First-principles data

Formula & Case & Theory & Remark & Ionisation energy of occupied level 2, counted from the highest, degenerate levels grouped [eV] & Ionisation energy of occupied level 3, counted from the highest, degenerate levels grouped [eV] & Ionisation energy of occupied level 4, counted from the highest, degenerate levels grouped [eV] & Ionisation energy of occupied level 5, counted from the highest, degenerate levels grouped [eV] & Ionisation energy of occupied level 6, counted from the highest, degenerate levels grouped [eV] & Ionisation energy of occupied level 7, counted from the highest, degenerate levels grouped [eV] \\
\hline
gaseous Zn(NEt2)2 & name: bis(diethylamido)zinc & G0W0@ωB97X-D3(BJ)//ωB97X-D3(BJ) & not checked against measurements & 10.7 & 11.4 & 12.0 & 12.2 & 12.9 & 13.1 \\
gaseous Sn(NH2)2 & name: diamidotin & G0W0@ωB97X-D3(BJ)//ωB97X-D3(BJ) & not checked against measurements & 9.2 & 10.0 & 12.7 & 15.8 & 16.0 & 16.2 \\